First-principles data

Q: What does r²SCAN give for an extra B atom in amorphous TaC (relaxed from the largest voids, mean over sites) (remark: not checked against measurements; a learned potential made the glass; the glass settled further at some sites)?
A: The heat of solution relative to bulk B is 0.24 eV.

Q: What does r²SCAN give for an O atom (bonded to 1 Ga and 3 Zn; 3.46 Å from the defect) at an O vacancy with one H 2.3 Å away (charge -1; as H on metal; the missing O was bonded to 2 Ga and 1 Zn; the metals nearest to the vacant site are Ga at 1.6 Å, Ga at 1.8 Å, Zn at 2.5 Å, Zn at 2.9 Å and Zn at 3.3 Å) in amorphous Ga-Zn-O with Ga:Zn = 1:5 (remark: such values missed their lab check; a learned potential made the glass; metals trap two of the electrons, and in HSE06 such forms are almost never as stable as charge +1; the sign means little, as η is near 1)?
A: The ¹⁷O quadrupolar coupling constant C_Q is 2.54 MHz and the EFG asymmetry parameter η is 0.91.

Task: estimate the G0W0@ωB97X-D3(BJ)//ωB97X-D3(BJ) result for gaseous SnCl2(NH2) (name: amidodichlorotin) (remark: not checked against measurements).
Answer: BE of occupied level 13 (levels counted from the highest, degeneracies grouped) 16.8 eV, BE of occupied level 14 (levels counted from the highest, degeneracies grouped) 17.0 eV, BE of occupied level 15 (levels counted from the highest, degeneracies grouped) 24.5 eV, BE of occupied level 16 (levels counted from the highest, degeneracies grouped) 24.9 eV and BE of occupied level 17 (levels counted from the highest, degeneracies grouped) 26.9 eV

Task: estimate the r2SCAN + harmonic transition-state theory result for Cl diffusing interstitially in niobium subnitride (Nb2N) (No. 162) (at rest Cl takes a site of N and pushes that atom out, in the fastest direction, within the (001) plane, under 1 bar each of HCl and H2, as if the solution stayed dilute and no compound formed) (remark: not checked against measurements; the lowest interstitial has a host atom off its site, which may take a high barrier to reach; in the undisturbed crystal it would dissolve less, bind to vacancies more strongly and perhaps move faster; the small cell strains the saddle, raising its energy; reaching this path from the most stable site may cost more).
Answer: log₁₀ of the permeability Φ (atoms m⁻¹ s⁻¹) at 100 °C -59.8, log₁₀ of the permeability Φ (atoms m⁻¹ s⁻¹) at 400 °C -25.9 and log₁₀ of the permeability Φ (atoms m⁻¹ s⁻¹) at 800 °C -10.1

Q: What does PBEsol (partly with r2SCAN force constants) + T-matrix and Boltzmann transport give for Co in an interstitial position in elemental silicon-I (charge +1, 2 unpaired electrons, no free-carrier scattering, 1e20 defects/cm³) (remark: the same calculation in r2SCAN missed its lab check on dopants that give free carriers; leaves out scattering by the defect's spin or reorientation; sensitive to a small gap between the defect's levels)?
A: The average defect scattering rate of 1 THz phonons from the force-constant difference alone is 0.017 ns⁻¹, the average defect scattering rate of 1.5 THz phonons from the force-constant difference alone is 0.086 ns⁻¹, the average defect scattering rate of 2 THz phonons from the force-constant difference alone is 0.32 ns⁻¹, the average defect scattering rate of 3 THz phonons from the force-constant difference alone is 13 ns⁻¹, the average defect scattering rate of 4 THz phonons from the force-constant difference alone is 53 ns⁻¹ and the average defect scattering rate of 6 THz phonons from the force-constant difference alone is 56 ns⁻¹.

Q: What does optB88-vdW//rev-vdW-DF2 give for the reaction 5 Ni2Al3(s) + Ni(iPr-dad)2(g) → 11 NiAl(s) + 4 AlN(s) + 8 C(s) + 8 CH4(g) (iPr-dad: 1,4-diisopropyl-1,4-diazabutadiene) (remark: this method missed its lab check, putting depositions too far uphill)?
A: The reaction energy (electronic) is -16.17 eV, the ΔrG at 200 °C, pi = 1 bar for every gas is -21.17 eV, the ΔrG at 300 °C, pi = 1 bar for every gas is -22.06 eV and the ΔrG at 400 °C, pi = 1 bar for every gas is -22.93 eV.

Task: estimate the RPBE on r2SCAN+rVV10 geometries result for a shorted thin-film capacitor of wurtzite-structured Al0.67Sc0.33N(0001) with Ti-terminated TiN(111) as top and bottom electrodes (8 cation planes thick, ordered alloy with zigzag chains of the rarer cation, rock-salt TiN strained to fit the film, abrupt single-domain model, with Sc in place of all the outermost cations at its top interface) (remark: not checked against measurements; the electrode is strained by up to 5.6%; carriers spilled into the film in r2SCAN+rVV10, so barriers and fields reflect a pinned band edge, not the interface; such voltages were far off in lab checks, mostly with the wrong sign).
Answer: top-minus-bottom electron barrier asymmetry at D = 0, expressed as a voltage -0.64 V

Task: estimate the r2SCAN+rVV10 result for a shorted metal-ferroelectric-metal structure of Pca2_1 ZrO2(001) with Ti-terminated TiN(111) as top and bottom electrodes (8 cation planes thick, rock-salt TiN strained to fit the film, abrupt single-domain model, polarization counted from cubic fluorite, with 1/2 N added for each outermost cation at its top interface, polarized toward the top interface, planes counted from the interface that the polarization points away from) (remark: not checked against measurements).
Answer: average cation Bader charge in cation layer 1 2.21 e, average cation Bader charge in cation layer 2 2.67 e, average cation Bader charge in cation layer 3 2.68 e, average cation Bader charge in cation layer 4 2.68 e, average cation Bader charge in cation layer 5 2.68 e and average cation Bader charge in cation layer 6 2.65 e